* alpha-gallium nitride, Mo_i, charge +1, spin 1/2, about C3v symmetry, nucleus: Ga with 4 N at 1.92 to 1.95 Å, 4.13 Å from the atom with the most spin, mean of 3 alike: PBEsol on HSE06 geometries quadrupole coupling eQVzz/h of ⁶⁹Ga 5.54 MHz, net spin on the atom (in its Voronoi cell) 0.002 electrons
* beta-Ga2O3 (space group C2/m), Zn on Ga's site next to interstitial H, charge +1, spin 1/2, on the Ga site with 4 O at a mean 1.84 Å, about C1 symmetry, nucleus: Ga with 6 O at 1.92 to 2.06 Å, 2.04 Å from the atom with the most spin: r2SCAN on HSE06 geometries (remark: the sign means little, as η is near 1) quadrupole coupling eQVzz/h of ⁶⁹Ga 10.7 MHz